DFT results

- the gas-phase ion-pair formation e⁻ + GaMe3(thf) → GaMe3⁻ + THF⁺ + e⁻, thf: tetrahydrofuran: B2GP-PLYP-D3(BJ)//ωB97X-D3(BJ) (remark: not checked against measurements) thermochemical threshold energy at 0 K 10.19 eV
- the gas-phase dissociative electron attachment e⁻ + Ti(SiMe3)(OMe)3 → Ti(SiMe3)(OMe)2 + OCH3⁻: ωB97M-V//ωB97X-D3(BJ) (remark: not checked against measurements) thermochemical threshold energy at 0 K 2.87 eV
- gas-phase dissociative electron attachment e⁻ + S(OH)(OtBu) → S(OtBu)⁻ + OH: r2SCAN-D4//ωB97X-D3(BJ) (remark: not checked against measurements) thermochemical threshold energy at 0 K 1.49 eV
- gas-phase dissociative ionization e⁻ + Cr(CO)4(NMe3) → Cr(CO)3(NMe3)⁺ + CO + 2 e⁻: PBE0-D3(BJ)//ωB97X-D3(BJ) (remark: not checked against measurements; a ground state's spin is unsure) thermochemical threshold energy at 0 K 7.58 eV